- w-Zn$_{0.67}$Mg$_{0.33}$O with 2.08% S on the anion sublattice, stress-free, one quasi-random Zn32Mg16O47S cell, lowest unconstrained path found for polarization reversal in 48 formula units: HSE06 on r2SCAN+rVV10 geometries calculated band gap E$_g$ (at the transition state) 3.21 eV
- trimolybdenum silicide [Pm$\bar{3}$n], vacancy-assisted chromium migration, on Mo's site, paired with a vacancy of Mo: PBEsol on r2SCAN geometries (remark: not checked against measurements) solute–vacancy binding energy (positive = attractive) 0.02 eV
- a 5-atom Fe cluster on bare β-Si3N4(0001), lowest form found, unreacted with the surface: GGA-PBEsol (remark: the same calculation in r2SCAN+rVV10 missed its lab check; an atom lies within the surface; the surface is metastable, as it has a lower form) ΔE for detaching one adatom to infinite separation on the surface -1.11 eV
- F-doped Σ3 (112)[1$\bar{1}$0] symmetric tilt grain boundary of fcc Al, substituting on the most compressed Al site, one solute atom per 0.78 nm²: r²SCAN (remark: this method missed its lab check; the solute relaxes over 1 Å off that site) segregation energy from its most stable form, off the lattice sites beside an empty Al site, in bulk Al (negative if bound) -0.30 eV
- non-crystalline Ta$_2$O$_5$, one triplet O2 molecule: transition-state theory on PBE0-D3(BJ) on r2SCAN+rVV10 geometries (remark: not checked against measurements; a learned potential made the glass; the search can miss sites where the gas takes an electron or reacts; uncertain by an order of magnitude or more; a real film may be far more permeable; in some cells the barrier is only a lower bound for its path, or one of the path's saddles is unconfirmed, so the barrier may be too low, or a lower path may be missing, or the gas only turns or shifts at the saddle, or the top is approximate, as no saddle converged) median log10 gas permeability over 5 cells (mol·m⁻¹·s⁻¹·Pa⁻¹, dilute limit, 25 °C) -57.6, median log10 gas permeability over 5 cells (mol·m⁻¹·s⁻¹·Pa⁻¹, dilute limit, 200 °C) -42.2, median log10 gas permeability over 5 cells (mol·m⁻¹·s⁻¹·Pa⁻¹, dilute limit, 400 °C) -34.3
- gas-phase ligand exchange NbH3Cp2 + AlH3 → NbH4Cp + AlH2Cp: PW6B95-D3(BJ)//ωB97X-D3(BJ) (remark: not checked against measurements) enthalpy of the singlet transition state for step 1 of 2 relative to the separated reactants at 298 K 61.3 kJ mol⁻¹
- boron nitride, recoil event initiated on the nitrogen sublattice, hexagonal BN structure, bonded to 3 B, 192-atom cell at 0 K, at r2SCAN+rVV10's lattice, kicked along [0.76 -1 0.24 -0.22], 24° from pointing at a bonded neighbour, on a line that passes 0.6 Å from the B atom 1.3 Å ahead, one trajectory after a recoil of 32.6 eV: r2SCAN molecular dynamics number of boron vacancies remaining 0.00, number of nitrogen vacancies remaining 1, number of displaced atoms remaining (interstitial, off-site or antisite) 2, number of atoms relocated to another lattice site of their own species 0.00, final displacement of the primary knock-on atom 2.5 Å
- fluorinated (001) surface of monoclinic HfO$_2$ with 7.6 bridging F per nm², recoil ejection of Hf from the surface, kick 25° from the outward normal at a random open azimuth to the Hf atom, which has 4 Hf-O and 2 Hf-F bonds to the surface and lies 1.13 Å below the highest atom, 1.06 nm² cell at 0 K, one trajectory after a recoil of 30.67 eV, the departing fragment being the kicked atoms with any ligands that hung on them, less any that have broken away: r2SCAN molecular dynamics (remark: may be off, as the trajectory didn't conserve energy well) magnetization inside the outgoing fragment's atomic spheres at 10.81 fs 0.00 μB, magnetization inside the outgoing fragment's atomic spheres at 20.74 fs 0.00 μB, magnetization inside the outgoing fragment's atomic spheres at 31.24 fs 0.00 μB, magnetization inside the outgoing fragment's atomic spheres at 42.74 fs 0.00 μB, magnetization inside the outgoing fragment's atomic spheres at 57.71 fs 0.00 μB, magnetization inside the outgoing fragment's atomic spheres at 72.68 fs 0.00 μB
- Al(CH$_3$)$_2$* → Al(CH$_3$)* + CH$_3$* on Al/Ru-terminated RuAl(110): harmonic transition-state theory on rev-vdW-DF2 (remark: this method missed its lab check on barriers; no saddle, as the path falls straight to the products) log10 of the forward rate constant in s⁻¹ at 200 °C 12.2, log10 of the forward rate constant in s⁻¹ at 300 °C 12.2, log10 of the forward rate constant in s⁻¹ at 400 °C 12.2, log10 of the reverse rate constant in s⁻¹ at 300 °C, per site at unit coverages 10.2
- amorphous SiO2 with 4.1 OH per nm², etch step (*O)2SiF2 + HF(g) + NH3(g) → (*O)SiF3 + *OH + NH3(g) (HF breaking the Si-O back bond, with NH3 as the proton's relay), at a site where one Si atom starts bonded to F at 1.58, F at 1.58, O at 1.59, O at 1.61 Å, 1.45 nm² cell: RPBE//r2SCAN+rVV10 (remark: not checked against measurements; one patch of a glass that a learned potential made; one site of one small amorphous model; the product is barely a minimum; the reference surface relaxed to a lower form; the surface is metastable, as it has a lower form) ΔE from separated reactants to adsorbed products, prior to desorption -0.51 eV
- N2 adsorbed on Rh(111) precovered with 1.3 hfac per nm², 1.57 nm² cell, hfac: hexafluoroacetylacetonate: rev-vdW-DF2 net atoms-in-molecules (AIM) charge of the adsorbate -0.12 e, Δφ on adsorption -0.01 eV, wavenumber of the stiffest harmonic adsorbate mode 2183 cm-1
- bare W(110), Cl atom (bonded to Si, and to W of the surface; one of 4 alike) of intact adsorbed Si2Cl6, coverage 0.88 per nm²: PBEsol ΔSCF on r2SCAN+rVV10 geometries (remark: not checked against measurements; at best metastable, as a reacted form is lower) Cl 2p3/2 binding energy shift relative to Cl bonded to Si in gas-phase Si$_2$Cl$_6$ (work function of the adsorbate-free surface added) -1.11 eV
- amorphous Ga-Zn-O with Ga:Zn = 5:1, O atom (bonded to 2 Ga and 1 Zn; 2.97 Å from the defect) at interstitial H (charge -1; as H on metal; nearest metals Ga at 1.6 Å, Ga at 2.1 Å, Ga at 2.5 Å, Ga at 3.0 Å and Ga at 3.7 Å): r²SCAN (remark: such values missed their lab check; a learned potential made the glass; usually not the lowest form at this charge; includes a lasting rearrangement of the glass) C_Q (e²qQ/h) of ¹⁷O 4.92 MHz, electric field gradient asymmetry parameter 0.50
- Sc-Mo co-doped Pbcn HfO$_2$ (6.25 cat.% Sc, 3.12 cat.% Mo), stress-free, one quasi-random Hf29Sc2MoO64 cell: r2SCAN+rVV10 CN_eff(Sc) 5.9, mean bond length around Sc 2.104 Å, CN_eff(Hf) 5.8, mean bond length around Hf 2.078 Å, CN_eff(Mo) 5.4, mean bond length around Mo 1.901 Å
- Ir3 adsorbed on the fluorinated α-Al$_2$O$_3$(0001) surface with 15.3 bridging F atoms per nm², lowest form found, unreacted with the surface: rev-vdW-DF2 (remark: the same calculation in r2SCAN+rVV10 missed its lab check) E$_b$ = [n E$_{adatom}$/slab − E$_{cluster}$/slab − (n − 1) E$_{slab}$]/n 2.97 eV, ΔE for detaching one adatom to infinite separation on the surface 4.07 eV, energy per metal atom referenced to the bulk phase of the metal 4.57 eV, E$_b$/n relative to isolated gas-phase atoms (positive = bound) 3.14 eV
- indium gallium zinc oxide [P2/m], F$_{\mathrm{i}}$–F$_{\mathrm{O}}$ pair, with its cations ordered, on the O site with 2 Ga + 2 Zn neighbours at a mean 1.99 Å, net spin 1 μB at charge +1 and 0 μB at charge 0: HISS total mass-weighted distortion ΔQ (+1/0) 4.14 amu^½ Å, max. atomic displacement, +1/0 0.40 Å
- WC [P-6m2], Ta on W's site: PBEsol on r2SCAN geometries (remark: not checked against measurements) defect formation energy of dissolved Ta, chemical potentials fixed by bulk Ta and bulk W -0.11 eV
- amorphous In-Zn oxide (In:Zn = 1:2), Zn atom (bonded to 4 O; 3.19 Å from the defect) at an O vacancy with one H 2.5 Å away (charge -1; as H on metal; the missing O was bonded to 1 In and 3 Zn; the metals nearest to the vacant site are In at 1.6 Å, Zn at 1.8 Å, Zn at 1.8 Å, Zn at 2.1 Å and In at 3.4 Å): r²SCAN (remark: such values missed their lab check; a learned potential made the glass; it may ionize in a larger cell; metals trap two of the electrons, and in HSE06 such forms are almost never as stable as charge +1) ⁶⁷Zn NQCC (C_Q) 21.7 MHz, electric field gradient asymmetry parameter 0.79
- interstitial C defect in the near-interface region of a SiO$_2$/4H-SiC(1$\bar{1}$00) stack, 1.2 Å into the amorphous SiO2 from interface 2, bonded to 1 C + 3 Si at charge +2, bonded to 4 Si at charge -2: HSE06 (remark: one site in one model; includes a wider rearrangement of the stack; its rebonding leaves an atom further out short of a bond; the defect moves or rebonds away from this site; its depth differs with its charge; this method missed its lab check; includes rebonding) mass-weighted distortion ΔQ (+2/+1) 21.1 amu^½ Å
- thermal ALD recipe for Cu on Cu(111) (Cu(acac)2 dose, purge, SiH$_4$ dose, purge), doses: 10 Pa for 2 s then 100 Pa for 10 s, with 5 s purges, acac: acetylacetonate: a mean-field microkinetic model on optB88-vdW//rev-vdW-DF2 (worse than guessing on published processes) (remark: this model missed its lab check; the precursor already loosens a ligand as it lands; the model has no sink for the precursor's carbon, so any that stays limits growth; no growth of Cu, with solid SiO2 favoured; that may be false, as this functional puts deposition too far uphill) net growth per cycle of copper at a deposition temperature of 100 °C 0.00 atoms/nm², net growth per cycle of copper at a deposition temperature of 200 °C 0.00 atoms/nm², net growth per cycle of copper at a deposition temperature of 300 °C 0.00 atoms/nm², net growth per cycle of copper at a deposition temperature of 400 °C 0.00 atoms/nm²
- the reaction CH3OH* → CH3O* + H* on Ru(0001) precovered with 1.3 dmpd per nm², 1.59 nm² cell, dmpd: 2,4-dimethylpentadienyl: RPBE//rev-vdW-DF2 (remark: not checked against measurements) ΔE of reaction with adsorbates at infinite separation -0.42 eV
- CuAu-ordered GaAlAs2 [P-4m2], Ni on Ga's site, an ordered alloy: HSE06 (remark: this method missed its lab check) q$_{max}$ (stable charge states) 0.00 e
- zinc-blende GaAs [F-43m], As on Ga's site next to a vacancy of Ga, net spin 0 μB at charge -1 and 1 μB at charge -2: HSE06 (remark: from an extrapolated curve; such barriers missed their lab check, and real ones can be far lower) hole capture barrier E$_b$ (classical, CCD, initial charge state q = -2) 2.43 eV
- V_O defect in the interface region of a-Al$_2$O$_3$ on a-SiO$_2$, 0.9 Å into the amorphous SiO2 from interface 1, total charge 0, reaction: Si-Si + H2O → Si-OH + H-Si: HSE06 (remark: one path at one site in one model; an end point may not be fully relaxed; the path dips below its end; the products have a lower arrangement; not checked against measurements) relative energy of the final state (zero: separated neutral site and H$_2$O gas molecule) 0.64 eV